Calculated properties

When an extra rhodium atom in organosilicate glass (SiCOH) with one methyl group per three Si (charge q = +1, EF − E_VBM = Eg/2, mean of the per-cell minimum-energy sites) is calculated with PBEsol on r2SCAN geometries (remark: not checked against measurements; the glass is a bond-switching model), the incorporation energy with respect to bulk Rh is 4.80 eV and the solution energy relative to a free Rh atom is -1.88 eV.
We ran optB86b-vdW on r2SCAN geometries on N-site Bi in Ta₄N₅ (space group I4/m) (energetically preferred site among the inequivalent ones) (remark: not checked against measurements) and found that its Bi impurity formation energy, referenced to bulk Bi and N₂ is 8.74 eV.